Computed values

C on Si's site next to vanadium (V, which isn't a vacancy) on Si's site in 4H-SiC (P63mc) (4H polytype, charge -1, spin 1, on the quasi-cubic site of Si and the quasi-cubic site of Si, about C1 symmetry) was studied in HSE06, where its spin population summed over all C atoms equals 0.02 electrons, its spin population summed over all Si atoms equals 0.11 electrons and its spin population summed over all V atoms equals 1.87 electrons. SiClN(CH3)2(ads) → N(CH3)2(ads) + SiCl(ads) on ScSi(010) (Sc/Si termination, cell axes c < a < b) was studied in harmonic transition-state theory on optB88-vdW//rev-vdW-DF2 (remark: the same calculation in rev-vdW-DF2 missed its lab check on barriers; further bonds break past the saddle), where its log10(k_f/s⁻¹) at 200 °C equals 6.9, its log10(k_f/s⁻¹) at 300 °C equals 8.0 and its log10(k_f/s⁻¹) at 400 °C equals 8.7. Within RPBE ΔSCF on r2SCAN+rVV10 geometries, an O atom (in C12H9Co2O6; bonded to C, and to Ru of the surface; O-C 1.24 Å, O-surface Ru 2.19 Å; one of 2 alike) of reacted dicobalt hexacarbonyl tert-butylacetylene (split into C12H9Co2O6 (on O and Ru) and H (on Ru)) on Ru(0001) slab with an ordered (2×2) overlayer of O adatoms in threefold hcp positions (¼ monolayer) (coverage 0.57 per nm²) (remark: its lab check passed, but had no case like this; other products may be lower) is found to have an O 1s binding energy (referenced to the Fermi level, calibrated to one measured line) of 530.88 eV. Within rev-vdW-DF2, an ordered monolayer of the phosphonic acid C18H39O3P (R-PO(OH)2 → RPO3* + H2, R = octadecyl) on clean Rh(111) single-crystal surface (4.02 molecules per nm², 1 per cell) (remark: this kind of calculation missed its lab check; such tilts were far too large) is found to have a tilt angle of the tails relative to the surface normal of 45 degrees. The point defect Cd_C in titanium carbide (TiC) (Fm-3m, no. 225) (rich limits set by the pure elements or spontaneous vacancies, ignoring other compounds) was studied in r²SCAN (remark: not checked against measurements), where its dissolution energy of Cd from bulk Cd (Ti-rich) equals 4.92 eV and its dissolution energy of Cd from bulk Cd (C-rich) equals 5.73 eV. Within r2SCAN ΔSCF on r2SCAN+rVV10 geometries, a C atom (bonded to H, 2 C and Ru, and to Hf of the surface; one of 2 alike) of intact adsorbed RuCp2 on bare monoclinic HfO2(001) (coverage 0.95 per nm²) (remark: its lab check passed, but had no case like this; the surface is metastable, as it has a lower form; a bond of the surface opens) is found to have a binding energy E_b of the carbon 1s level with respect to the vacuum level of the surface without adsorbates (calibrated to one measured line) of 290.73 eV. gaseous RuOCl3 (name: trichlorooxoruthenium) was studied in G0W0@ωB97X-D3(BJ)//ωB97X-D3(BJ) (remark: not checked against measurements), where its E_B of occupied level 7 (numbered from the HOMO, degenerate levels grouped) equals 13.3 eV, its E_B of occupied level 8 (numbered from the HOMO, degenerate levels grouped) equals 13.8 eV, its E_B of occupied level 9 (numbered from the HOMO, degenerate levels grouped) equals 14.2 eV, its E_B of occupied level 10 (numbered from the HOMO, degenerate levels grouped) equals 14.4 eV, its E_B of occupied level 11 (numbered from the HOMO, degenerate levels grouped) equals 14.8 eV and its E_B of occupied level 12 (numbered from the HOMO, degenerate levels grouped) equals 15.6 eV. a free-standing (112) slab of tetragonal (P42/nmc) ZrO2 with 8 cation layers (indexed on a 3.6 × 3.6 × 5.2 Å cell, with 2 H2O taken up on each face per 37 Å² cell) was studied in PBEsol on r2SCAN+rVV10 geometries (remark: the same calculation in r2SCAN+rVV10 missed its lab check; the bare film is only metastable; it may have no barrier to the lower form; only metastable), where its integral adsorption energy per H2O, starting from the uncovered film (negative for exothermic uptake) equals -1.668 eV. Au on Si's site next to Se on Si's site in diamond cubic Si (Fd-3m) (charge 0, spin 1/2, about Cs symmetry, nucleus: Si with 3 Si at 2.32 to 2.36 Å and 1 Au at 2.37 Å, 2.37 Å from the atom with the most spin, mean of 2 alike) was studied in r2SCAN on HSE06 geometries (remark: sensitive to the k-mesh; the isotropic part lacks core polarization), where its ²⁹Si Fermi contact term equals -106 MHz and its anisotropic part b of the silicon-29 hyperfine interaction (where A∥ = a + 2b) equals -21.1 MHz. Al_Ga–V_Ga in wurtzite gallium nitride (P6_3mc, no. 186) (net spin 2 μB at charge +1 and 3 μB at charge 0, in a metastable form at charge +1) was studied in DD-r2SCAN (remark: may be a broken-symmetry spin state; the spin is unsure; such values missed their lab check), where its vertical PL energy, conduction band electron captured by the defect at q = +1 equals 2.26 eV, its vertical photoionization energy for electron emission from charge state 0 equals 3.27 eV, its E_em^vert (h⁺ capture, initial q = 0) equals 0.43 eV and its vertical optical ionization energy, hole to the valence band, initial charge state +1 equals 1.43 eV. SiF3CH3* → SiF2CH3* + F* on Pt(111) was studied in optB88-vdW//rev-vdW-DF2 (remark: not checked against measurements), where its reaction energy with each species adsorbed separately equals 1.16 eV. An O atom (neighbours In at 2.06 Å (which has 5 O), In at 2.09 Å (5 O), In at 2.10 Å (6 O); 2.58 Å from the defect) at an O vacancy holding one H (charge -1; as H on metal; the missing O was bonded to 3 In; nearest metals In at 1.9 Å, In at 2.0 Å, In at 2.4 Å, In at 3.0 Å and Ga at 3.5 Å) in amorphous oxide with a metal composition of In:Ga:Zn = 3:2:1 was studied in r2SCAN ΔSCF (remark: not checked against measurements; a learned potential made the glass; metals trap two of the electrons, and in HSE06 such forms are almost never as stable as charge +1; without the cell's charged background, about 0.2 eV higher per unit of positive charge), where its E_B(O 1s) − ⟨E_B(O 1s, defect-free film)⟩ equals -0.76 eV. Within PBE0-D3(BJ)/SMD//B3LYP-D4, the Al-O bond-breaking reaction in wet etching of Al silicate by aqueous HBr (cluster model Al(OH)2(H2O)-OSi(OH)3) (3 further explicit waters, etchant at 1 mol/L, its parts already together, a path on which the metal first binds the new group) (remark: this method missed its lab check; the metal has fewer neighbors than in many solids, so may react far more easily than its film; the metal may hold too few waters; ωB97M-V's barriers on metals are below measured ones; forms with a further bridge, which can be much lower, were left out) is found to have an overall free-energy barrier ΔG‡ (25 °C, largest climb from the reactants or any earlier minimum) of 55.1 kJ/mol and a log10 of the per-bond transition state theory rate in s⁻¹ at 25 °C with 1 M preformed etchant complex of 3.1. The point defect Mo_Al in corundum (alumina) (charge +2, spin 1/2, about C1 symmetry, nucleus: Mo with 6 O at 1.81 to 2.02 Å, part of the defect and with the most spin) was studied in r2SCAN on HSE06 geometries (remark: not checked against measurements), where its quadrupole coupling constant e²qQ/h of ⁹⁵Mo equals -6.62 MHz. adsorbed C2H5 on Ir(111) with preadsorbed Cl at 7.8 atoms/nm² (1.03 nm² cell) was studied in r2SCAN+rVV10//rev-vdW-DF2 (remark: the same calculation in rev-vdW-DF2 missed its lab check on clean surfaces; the layer rearranges into a higher form than its reference, and a lower one may exist; the search may have missed a lower arrangement of the layer), where its reaction energy of formation from gaseous CH4 and gaseous H2 equals 1.65 eV and its ΔΔE_ads vs. clean surface (positive = weaker binding) equals 0.87 eV. Within HSE06, Os on Ti's site in rutile TiO2 (P42/mnm) (charge +3, spin 1/2, about D2h symmetry, nucleus: Ti with 6 O at 1.85 to 2.07 Å, 3.07 Å from the atom with the most spin, mean of 2 alike) is found to have a Voronoi spin population of the atom of 0.010 electrons, an atomic s spin population ρ_s (PAW sphere) of 0.003 electrons, a N_p↑ − N_p↓ in the atom's PAW sphere of 0.005 electrons and an atomic d spin population ρ_d (PAW sphere) of 0.004 electrons. A surface Ga atom (bonded to 4 O, and to O of the adsorbate; 1.9 Å below the adsorbate-free surface's top heavy atom) beside the adsorbed product of the step OH* + MeOH → OMe* + H2O on hydroxylated (010) surface of β-Ga2O3 with OH densities of 5.8 nm⁻² (terminal) and 5.8 nm⁻² (bridging) (coverage 0.73 per nm²) was studied in PBEsol ΔSCF on r2SCAN+rVV10 geometries (remark: its lab check passed, but had no case like this; the product may have lower forms), where its Ga 2p3/2 binding energy shift relative to the substrate peak equals 0.08 eV. A Ga atom (bonded to 4 O; 3.36 Å from the defect) at an O vacancy holding one H (charge -1; as H on metal; the missing O was bonded to 2 Ga and 1 Zn; nearest metals Ga at 1.5 Å, Ga at 1.6 Å, Zn at 2.0 Å, Ga at 3.5 Å and Zn at 3.5 Å) in amorphous In-Ga-Zn oxide (In:Ga:Zn = 1:3:2) was studied in HSE06 on r2SCAN geometries (remark: such values missed their lab check; a learned potential made the glass; metals trap two of the electrons, and in HSE06 such forms are almost never as stable as charge +1), where its ⁷¹Ga quadrupolar coupling constant C_Q equals -21.6 MHz. Within r²SCAN, an O atom (bonded to 3 In and 1 Ga; 2.88 Å from the defect) at an O vacancy (charge 0; the missing O was bonded to 3 In; nearest metals In at 1.7 Å, In at 1.9 Å, In at 2.0 Å, In at 3.6 Å and Zn at 3.7 Å) in amorphous oxide with a metal composition of In:Ga:Zn = 3:1:1 (remark: not checked against measurements; a learned potential made the glass; with the core hole its sign may differ) is found to have a ΔE_B(O 1s, initial state) with respect to the pristine-film O average of 0.38 eV and a change in the atom's initial-state O 1s binding energy on introducing the defect of 0.17 eV. [Ti(H2O)6]³⁺(aq) + H2PO4⁻(aq) ⇌ [Ti(H2PO4)(H2O)5]²⁺(aq) + H2O (ligand, in any protonation state: phosphate) was studied in PBE0-D3(BJ)/SMD//B3LYP-D4 with no outer waters (remark: the same calculation in ωB97M-V/SMD missed its lab check; the method's mean absolute error on like measurements is 10.0 log units), where its decadic logarithm of the complexation constant at 25 °C equals 10.7. Within PBEsol, CaO:Zn (rock salt, 2 Zn_Ca in 16 f.u.) (one quasi-random cell, stress-free, space group Fmm2, pseudocubic axes a ≤ b ≤ c) (remark: the same calculation in PBEsol on the r2SCAN+rVV10 structure missed its lab check) is found to have an ε_∞ along a of 4.05, an optical dielectric constant along the b axis of 4.04 and a clamped-ion dielectric constant in the c direction of 4.04. A C atom (in C8H10O2Ru; bonded to 3 H and C; one of 2 alike) of the adsorbed product of the step Ru(dmbd)(CO)3 → Ru(dmbd)(CO)2* + CO* (dmbd = 2,3-dimethylbutadiene) on uncovered (110) face of tantalum (coverage 0.81 per nm²) was studied in PBEsol ΔSCF on r2SCAN+rVV10 geometries (remark: not checked against measurements; the product may have lower forms; a charge-transfer final state, so the main line may lie higher), where its core-level C 1s binding-energy shift (relative to C bonded to 3 H and C in gaseous Ru(dmbd)(CO)3, after adding the adsorbate-free surface's work function) equals -1.43 eV. gaseous RhF (name: rhodium monofluoride) was studied in G0W0@ωB97X-D3(BJ)//ωB97X-D3(BJ) (remark: not checked against measurements), where its E_B of occupied level 1 (numbered from the HOMO, degenerate levels grouped) equals 9.0 eV, its E_B of occupied level 2 (numbered from the HOMO, degenerate levels grouped) equals 9.2 eV, its E_B of occupied level 3 (numbered from the HOMO, degenerate levels grouped) equals 9.6 eV, its E_B of occupied level 4 (numbered from the HOMO, degenerate levels grouped) equals 10.0 eV, its E_B of occupied level 5 (numbered from the HOMO, degenerate levels grouped) equals 10.3 eV and its E_B of occupied level 6 (numbered from the HOMO, degenerate levels grouped) equals 10.5 eV. Within harmonic transition-state theory on rev-vdW-DF2, the reaction MoCp(CO)* → Mo(Cp)* + CO* on Mo(111) (remark: this method missed its lab check on barriers; an adsorbate's ring lies on the surface, and has nearly left its metal) is found to have a log10(k_f/s⁻¹) at 200 °C of 11.6, a log10(k_f/s⁻¹) at 300 °C of 11.9 and a log10(k_f/s⁻¹) at 400 °C of 12.1. Within LAK on r2SCAN geometries, an O atom (bonded to 4 Zn; 3.57 Å from the defect) at interstitial H (charge -1; as a hydroxyl; nearest metals Zn at 2.4 Å, Zn at 2.5 Å, Zn at 2.5 Å, Zn at 2.6 Å and In at 3.0 Å) in amorphous In-Zn mixed oxide with a molar In-to-Zn ratio of 2:1 (remark: such values missed their lab check; a learned potential made the glass; it may ionize in a larger cell; metals trap two of the electrons, and in HSE06 such forms are almost never as stable as charge +1) is found to have a NQCC C_Q for ¹⁷O of 1.04 MHz. Within scalar-relativistic MP2, an isolated pair of neutral Os and Hg atoms (lowest electronic state found, spin-unrestricted) (remark: less sure, as one determinant describes the pair poorly; unlike r2SCAN's) is found to have an excess of α over β electrons at an interatomic distance of 2 Å of 2. V_O–H_i in zircon (ZrSiO4) (charge -2, spin 1/2, about C1 symmetry, nucleus: Zr with 1 H at 1.87 Å and 6 O at 2.23 to 2.66 Å, with the most spin) was studied in PBEsol on HSE06 geometries (remark: not checked against measurements), where its C_Q(⁹¹Zr) equals -19.5 MHz. Within r²SCAN, an O atom (bonded to 1 Ga and 2 Zn; to 2 Ga and 1 Zn without the defect; 3.77 Å from the defect) at interstitial H (charge -1; as a hydroxyl; nearest metals Zn at 2.2 Å, Zn at 2.4 Å, Zn at 2.4 Å, Zn at 2.5 Å and Zn at 2.6 Å) in amorphous Ga-Zn oxide (Ga:Zn = 1:2) (remark: such values missed their lab check; a learned potential made the glass; metals trap two of the electrons, and in HSE06 such forms are almost never as stable as charge +1; includes a lasting rearrangement of the glass; the sign means little, as η is near 1) is found to have a NQCC C_Q for ¹⁷O of -4.14 MHz and a quadrupole asymmetry parameter η of 0.90. Within r2SCAN+rVV10, a shorted capacitor of polar (Pca21) Hf0.5Zr0.5O2 (001) between O-ended RuO2(100) electrodes (8 cation planes thick, ordered alloy, rutile RuO2 strained to fit the film, abrupt single-domain model, polarization counted from cubic fluorite, with 1/2 H added for each outermost cation at its top interface, polarized away from the top interface, at the interface that the polarization points toward) (remark: not checked against measurements; the film reconstructed here) is found to have a distance along the interface normal from the film's last cations to the 1st electrode layer of 1.48 angstrom, a vertical buckling in the electrode's terminating layer at the interface of 0.53 angstrom, a Bader charge per unit area of the electrode half nearer the interface of -2.38 e/nm², a mean QTAIM charge of the outermost O atoms in the film of -1.15 e and a height of the film's outermost O atom relative to its last cation plane of 1.26 angstrom. Within PBEsol, the band of the symmetric N-H stretch of NH2 bonded to Hf (2 modes per cell) at the reacting site after the step N-Hf(NH2)(NEtMe)2* + NH3 → N-Hf(NH2)2(NEtMe)* + HNEtMe (earlier: Hf(NEtMe)4 binds at N-H and loses NEtMe as HNEtMe, then NH3 replaces the grafted group's NEtMe with NH2, releasing HNEtMe) on β-Si3N4(0001) with 6.0 NH2 and 6.0 NH per nm² (1.5 nm² cell) (remark: such values missed their lab check in r2SCAN+rVV10; the product may have lower forms) is found to have an intensity-weighted centroid of the harmonic frequencies of 3415 cm^-1. Within r2SCAN-D4/SMD//B3LYP-D4, the aqueous cleavage of the Zr-O bond of Zr(OH)3-OZr(OH)3 (a cluster model of ZrO2) by OH⁻ (2 further explicit waters, etchant at 1 mol/L, hydrolysis) (remark: this method missed its lab check; the change with temperature is unreliable; the metal has fewer neighbors than in many solids, so may react far more easily than its film; the metal may hold too few waters; ωB97M-V's barriers on metals are below measured ones; forms with a further bridge, which can be much lower, were left out) is found to have a log10 of the pseudo-first-order Eyring rate constant per bond in s⁻¹ at 80 °C and 1 mol/L etchant of 6.5. Within r2SCAN on r2SCAN+rVV10 geometries, intact adsorbed tBuOH on α-cristobalite SiO2(101) with 4.9 single silanols per nm² (coverage 0.61 per nm²) is found to have a ΔE_vac (adsorbate-covered minus adsorbate-free surface) of -0.46 eV.